crystal  symmetry  system  theory  remark  result
Sr2AgCu3P4  C222  substitutional Ni on the Cu site (NiCu) (5-fold site), 1 in 9  r²SCAN  -  unit cell dimension a 5.950 Å; unit-cell parameter b 5.993 Å; lattice parameter c 9.826 Å; average distance from the dopant site to its 5 nearest neighbors 2.288 Å; volume change per atom -0.670 %
ThSi2-type yttrium disilicide  -  substitutional Ti on the Y site (TiY), 1 in 10  r2SCAN-L  doubtful: it includes the strain energy of another functional's geometry  substitution energy E_sub 1.95 eV
SrBiO2Br  P21/m  -  DFT-LDA  doubtful: it includes the strain energy of another functional's geometry  E_f -2.25 eV per atom
(001)-oriented RuSeTe surface  P21/c  12.3 Å film  optB86b-vdW  -  ionization energy 4.88 eV
BaPtAl6  P4/mmm  neutral Al-site vacancy (VAl) (5-fold site), 32-atom cell  r²SCAN  -  DOS within ~0.4 eV of EF 0.330 states/eV per atom
NbGe2  P6422  neutral Ge-on-Nb antisite, 27-atom cell  r2SCAN+D3(BJ)-ATM  -  DOS within ~0.4 eV of EF 0.342 states/eV per atom
InAlAs2  Amm2  substitutional Sn on the In site (SnIn) (8-fold site), 1 in 12  GGA-PBEsol  -  substitution energy E_sub 0.06 eV
MgAgCuIn  F-43m  substitutional Zn on the In site (ZnIn), 1 in 8  DFT-LDA  -  DOS within ~0.4 eV of EF 0.223 states/eV per atom
Hf2RuSi2  P4/mbm  (100) surface, 9.4 Å film  TM  -  DOS within ~0.2 eV of EF 0.614 states/eV per atom
NaC (sodium carbide)  Immm  (010) facet, 13.5 Å film  GGA-PBEsol  -  ionization energy 5.18 eV
InGa4P2Sb3  Cm  substitutional Si on the Ga site (SiGa) (next to 1 P and 3 Sb), 1 in 12  HSEsol  -  DOS within ~0.4 eV of EF 0.166 states/eV per atom
SrCuBi  P4/nmm  -  GGA-PBEsol  -  B0 44 GPa